crystal; symmetry; case; experimental value; method; remark; result
tellurium disulfide (TeS₂); C2; +1.2% (100) biaxial strain; -; evGW0@PBEsol; -; calculated energy band gap 1.7 eV
Sn; Cmcm; -; Sn (white, I41/amd): thermal conductivity = 62.8 W/(m K) (273 K); DFT-r2SCAN; -; "lowest zone-center optical phonon frequency (negative if imaginary) 18.37 1/cm; average lattice thermal conductivity at room temperature 7.749 W m-1 K-1; average κ_L at room temperature (isotopically pure) 7.961 W m-1 K-1"
thallium tantalum selenide (Tl₃TaSe₄); I4̄3m; -; -; DFT-r2SCAN; -; formation energy per atom -0.7 eV/atom
LiRu₂B₂; P4/mbm; -; -; DFT-r2SCAN; -; "mass per unit volume 8.009 g/cc; mean nearest-neighbour distance 2.123 Å; a 5.773 Å; c 2.870 Å; mean distance d_avg of the 14 nearest atoms from the Li site 2.542 Å"
LiNbO3-type MgTiO3; R3c; -; -; DFT-r2SCAN; -; directionally averaged hole effective mass (harmonic mean) 1.980 m_0
HfTe; P-6m2; at 8 GPa; -; DFT-HSE06; -; calculated energy band gap 0.0 eV
P₂SSe₂; R3̄m; -; -; r2SCAN+D3(BJ); -; effective mass of electrons 0.13 m_0
ordered LuTe₀.₅S₀.₅; R3̄m; -; -; SevenNet-l3i5 (machine-learned potential); without LO-TO splitting; highest phonon wavenumber at q = 0 (without LO–TO splitting) 283 1/cm
ordered Cs₂MgPbAs₁.₅P₀.₅; Fmm2; -; -; DFT-PBEsol; without LO-TO splitting; highest phonon wavenumber at q = 0 (without LO–TO splitting) 221 1/cm
Y₂NiAuC; P4/mmm; -; -; DFT-r2SCAN; -; ρ_0λ along c 7.603 10⁻¹⁶ Ω m²
Ti₂N₂O; C2/m; -; -; r2SCANh; -; calculated energy band gap 1.5 eV
BeZnS₂; I4̄2d; -; -; SG4; -; formation energy per atom -0.9 eV/atom